r²SCAN predicts that Mo$_8$MnCoPt$_2$Ni$_4$ in I4/mmm has a formation energy per atom of -0.03 eV per atom.

r²SCAN gives CeNi$_2$SiGe in I4mm (remark: doubtful: it includes the strain energy of another functional's geometry) a formation energy per atom of -0.74 eV per atom.

PBE predicts that Hf3ZrN4 in Imm2 has a formation energy per atom of -1.65 eV per atom.

In the lab, TiO2 (rutile, P42/mnm) shows a formation enthalpy of -945 kJ/mol, or -3.26 eV/atom (298.15 K). r2SCAN+rVV10 gives TiO$_2$ in P3$_1$21 a formation energy per atom of -3.20 eV per atom.